Computed values

[transition-state theory on optB88-vdW//r2SCAN+rVV10] wurtzite-structure (B4) CoO(0001) with 5.7 bridging OH per nm², standing in for the native oxide of cobalt, reaction Hf(NO3)4 → Hf(NO3)3* + NO3*, 1.40 nm² cell, gas at 10 Pa (remark: r2SCAN+rVV10 missed its lab check on sticking probabilities; a lower path may exist; includes a rearrangement of the surface; the adsorbed molecule has a nearly broken bond; the product can fall back, so it assumes a further step that takes 1 s; this method nearly closes the oxide's gap): log10 of the net rate per site in s⁻¹ at 150 °C, ignoring competing reactions = 1.4, log10 of the net rate per site in s⁻¹ at 250 °C, ignoring competing reactions = 2.5, log10 of the net rate per site in s⁻¹ at 350 °C, ignoring competing reactions = 2.2, log10 of the net rate per site in s⁻¹ at 450 °C, ignoring competing reactions = 1.9
[transition-state theory on optB88-vdW//r2SCAN+rVV10] bare W(110), reaction Zr(NMe2)4 → C8H23N4Zr* + H* (by C-H scission; Zr(NMe2)4 = tetrakis(dimethylamido)zirconium) at a full inhibitor layer of aniline (bound by aniline → C6H6N* + ½ H2; 2.7 per nm²), less one molecule per cell,, 1.48 nm² cell, gas at 10 Pa (remark: not checked against measurements; assumes that the H is carried off; its electronic state is in doubt; with estimated vibrations): log10 of the net rate per site in s⁻¹ at 150 °C, ignoring competing reactions = -0.8, log10 of the net rate per site in s⁻¹ at 250 °C, ignoring competing reactions = -2.1, log10 of the net rate per site in s⁻¹ at 350 °C, ignoring competing reactions = -2.8
[transition-state theory on HSE06-D3(BJ)//r2SCAN+rVV10] a-Al2O3 surface covered with fluorine at 7.2 atoms/nm², reaction [C6H6N]H* + Ru(EtCp)2 → [C6H6N]Ru(EtCp)* + EtCpH (Ru(EtCp)2 = bis(ethylcyclopentadienyl)ruthenium) at a full inhibitor layer of aniline (bound by aniline → aniline*; 0.9 per nm²), 1.11 nm² cell, gas at 10 Pa (remark: not checked against measurements; an unconfirmed saddle; one patch of a glass that a learned potential made; the separated products may be too high; the slab has a lower form; with estimated vibrations): log10 of the net rate per site in s⁻¹ at 150 °C, ignoring competing reactions = -17.3, log10 of the net rate per site in s⁻¹ at 250 °C, ignoring competing reactions = -14.0, log10 of the net rate per site in s⁻¹ at 350 °C, ignoring competing reactions = -11.8
[transition-state theory on ωB97M-V//r2SCAN+rVV10] amorphous SiO2 with 4.1 OH/nm², reaction O-[C3H9Si]* + AlH3(NMe3) → O-AlH2(NMe3)* + [C3H9Si]H (AlH3(NMe3) = trihydrido(trimethylamine)aluminium) at a full inhibitor layer of (dimethylamino)trimethylsilane (bound by SiMe3(NMe2) + H* → SiC3H9* + C2H7N; 2.8 per nm²), less one molecule per cell,, 1.45 nm² cell, gas at 10 Pa (remark: not checked against measurements; from a constrained structure, not a true saddle; one patch of a glass that a learned potential made; the slab has a lower form; with estimated vibrations): log10 of the net rate per site in s⁻¹ at 150 °C, ignoring competing reactions = -5.4, log10 of the net rate per site in s⁻¹ at 250 °C, ignoring competing reactions = -4.6, log10 of the net rate per site in s⁻¹ at 350 °C, ignoring competing reactions = -4.0
[transition-state theory on optB88-vdW//r2SCAN+rVV10] amorphous HfO2 with 6.7 OH/nm², reaction GaCl3 → GaCl2* + Cl* at a full inhibitor layer of (dimethylamino)trimethylsilane (bound by SiMe3(NMe2) + H* → SiC3H9* + C2H7N; 2.5 per nm²), 1.19 nm² cell, gas at 10 Pa (remark: not checked against measurements; one patch of a glass that a learned potential made; the product can fall back, so it assumes a further step that takes 1 s; with estimated vibrations): log10 of the net rate per site in s⁻¹ at 150 °C, ignoring competing reactions = -15.8, log10 of the net rate per site in s⁻¹ at 250 °C, ignoring competing reactions = -12.6, log10 of the net rate per site in s⁻¹ at 350 °C, ignoring competing reactions = -10.7
[transition-state theory on optB88-vdW//r2SCAN+rVV10] bare ruthenium(0001), reaction Si(OH)(OtBu)3 → C12H27O4Si* + H* (by O-H scission; Si(OH)(OtBu)3 = tris(tert-butoxy)(hydroxy)silane) at a full inhibitor layer of (dimethylamino)trimethylsilane (bound by SiMe3(NMe2) → SiC5H14N* + ½ H2; 1.9 per nm²), less one molecule per cell,, 1.57 nm² cell, gas at 10 Pa (remark: not checked against measurements; an unconfirmed saddle; assumes that the H is carried off; with estimated vibrations): log10 of the net rate per site in s⁻¹ at 150 °C, ignoring competing reactions = 4.2, log10 of the net rate per site in s⁻¹ at 250 °C, ignoring competing reactions = 4.2, log10 of the net rate per site in s⁻¹ at 350 °C, ignoring competing reactions = 4.1
[transition-state theory on optB88-vdW//r2SCAN+rVV10] bare cobalt(0001), reaction [C2H5O]* + HfCl4 → Cl* + [C2H5O]HfCl3 at a full inhibitor layer of ethanol (bound by EtOH → C2H5O* + ½ H2; 5.4 per nm²), 1.47 nm² cell, gas at 10 Pa (remark: not checked against measurements; a lower path may exist; from a constrained structure, not a true saddle; the top may be a constrained point on the way into the layer; with estimated vibrations): log10 of the net rate per site in s⁻¹ at 150 °C, ignoring competing reactions = -5.6, log10 of the net rate per site in s⁻¹ at 250 °C, ignoring competing reactions = -4.7, log10 of the net rate per site in s⁻¹ at 350 °C, ignoring competing reactions = -4.0
[transition-state theory on HSE06-D3(BJ)//r2SCAN+rVV10] amorphous MoO3 with 4.1 OH per nm² (a model of molybdenum's native oxide), reaction [C4H9O3P]H* + Ru(EtCp)2 → [C4H9O3P]Ru(EtCp)* + EtCpH (Ru(EtCp)2 = bis(ethylcyclopentadienyl)ruthenium) at a full inhibitor layer of butylphosphonic acid (bound by BuPO3H2 + OH* → PC4H10O3* + H2O; 3.4 per nm²), 1.46 nm² cell, gas at 10 Pa (remark: not checked against measurements; a structure isn't fully relaxed; its electronic state is in doubt; may be too low, as electrons probably enter the slab's coarsely sampled conduction band; one patch of a glass that a learned potential made; the product can fall back, so it assumes a further step that takes 1 s; with estimated vibrations): log10 of the net rate per site in s⁻¹ at 150 °C, ignoring competing reactions = -25.2, log10 of the net rate per site in s⁻¹ at 250 °C, ignoring competing reactions = -21.1, log10 of the net rate per site in s⁻¹ at 350 °C, ignoring competing reactions = -17.4
[transition-state theory on rev-vdW-DF2//r2SCAN+rVV10] amorphous Si3N4 with 4.3 NH2 and 4.3 NH per nm², reaction C4H7O2* + H2O → nPrCOOH + OH* at a full inhibitor layer of butanoic acid (bound by nPrCOOH + NH2* → C4H7O2* + NH3; 4.3 per nm²), 1.16 nm² cell, gas at 10 Pa (remark: r2SCAN+rVV10 missed its lab check on layers' densities and losses; a higher saddle may lie on the way; a lower path may exist; an unconfirmed saddle; its edge-sharing tetrahedra may be unusually reactive; one patch of a glass that a learned potential made; the loss may only thin the layer; the slab has a lower form; with estimated vibrations): log10 of the net rate per site in s⁻¹ at 150 °C, ignoring competing reactions = -1.4, log10 of the net rate per site in s⁻¹ at 250 °C, ignoring competing reactions = -0.5, log10 of the net rate per site in s⁻¹ at 350 °C, ignoring competing reactions = 0.1, log10 of the net rate per site in s⁻¹ at 450 °C, ignoring competing reactions = 0.6
[transition-state theory on r2SCAN+rVV10] bare copper(111), reaction [C3H3N2]* + Ru(tmm)(CO)3 → [C3H3N2]Ru(tmm)(CO)2* + CO (Ru(tmm)(CO)3 = tricarbonyl(trimethylenemethane)ruthenium) at a full inhibitor layer of imidazole (bound by imidazole → C3H3N2* + ½ H2; 6.1 per nm²), 1.48 nm² cell, gas at 10 Pa (remark: not checked against measurements; from a constrained structure, not a true saddle; the final products' energy is unknown; with estimated vibrations): log10 of the net rate per site in s⁻¹ at 150 °C, ignoring competing reactions = -35.6, log10 of the net rate per site in s⁻¹ at 250 °C, ignoring competing reactions = -29.0, log10 of the net rate per site in s⁻¹ at 350 °C, ignoring competing reactions = -24.5
[transition-state theory on optB88-vdW//r2SCAN+rVV10] bare TiN(100), reaction Co(CO)3(NO) → Co(CO)3* + NO* at a full inhibitor layer of butanethiol (bound by BuSH → C4H9S* + ½ H2; 5.6 per nm²), 1.78 nm² cell, gas at 10 Pa (remark: not checked against measurements; from a constrained structure, not a true saddle; its electronic state is in doubt; other bonds change too; the inhibitors move aside, over an unknown barrier; the product can fall back, so it assumes a further step that takes 1 s; the reference layer relaxed to a lower form; the top is only an upper limit; the top may be a constrained point on the way into the layer; with estimated vibrations): log10 of the net rate per site in s⁻¹ at 150 °C, ignoring competing reactions = -40.1, log10 of the net rate per site in s⁻¹ at 250 °C, ignoring competing reactions = -35.4, log10 of the net rate per site in s⁻¹ at 350 °C, ignoring competing reactions = -32.2
[transition-state theory on r2SCAN+rVV10] bare Mo(110), reaction [C6H6N]* + Si(OH)(OtBu)3 → OH* + [C6H6N]Si(OtBu)3* (Si(OH)(OtBu)3 = tris(tert-butoxy)(hydroxy)silane) at a full inhibitor layer of aniline (bound by aniline → C6H6N* + ½ H2; 2.6 per nm²), less one molecule per cell,, 1.54 nm² cell, gas at 10 Pa (remark: not checked against measurements; the product can fall back, so it assumes a further step that takes 1 s; with estimated vibrations): log10 of the net rate per site in s⁻¹ at 150 °C, ignoring competing reactions = -3.7, log10 of the net rate per site in s⁻¹ at 250 °C, ignoring competing reactions = -4.4, log10 of the net rate per site in s⁻¹ at 350 °C, ignoring competing reactions = -6.3
[transition-state theory on optB88-vdW//r2SCAN+rVV10] Ge(100)-(2×1):H with one H per dimer atom, reaction Mo(CO)6 → Mo(CO)5* + CO, 1.28 nm² cell, gas at 10 Pa (remark: r2SCAN+rVV10 missed its lab check on sticking probabilities): log10 of the net rate per site in s⁻¹ at 150 °C, ignoring competing reactions = -8.9, log10 of the net rate per site in s⁻¹ at 250 °C, ignoring competing reactions = -7.1, log10 of the net rate per site in s⁻¹ at 350 °C, ignoring competing reactions = -5.8, log10 of the net rate per site in s⁻¹ at 450 °C, ignoring competing reactions = -4.8
[transition-state theory on rev-vdW-DF2//r2SCAN+rVV10] GaN(0001), with OH on three in four of the top Ga atoms and H2O on the rest, reaction O-H* + Ru(tmm)(CO)3 → O-Ru(CO)3(tmm·H)* (Ru(tmm)(CO)3 = tricarbonyl(trimethylenemethane)ruthenium), 1.05 nm² cell, gas at 10 Pa (remark: this method missed its lab check on sticking probabilities; includes a surface proton's move; other bonds change too; the polar slab has an unscreened field; the product can fall back, so it assumes a further step that takes 1 s; the slab has a lower form; with estimated vibrations): log10 of the net rate per site in s⁻¹ at 150 °C, ignoring competing reactions = -17.3, log10 of the net rate per site in s⁻¹ at 250 °C, ignoring competing reactions = -16.7, log10 of the net rate per site in s⁻¹ at 350 °C, ignoring competing reactions = -16.3, log10 of the net rate per site in s⁻¹ at 450 °C, ignoring competing reactions = -15.9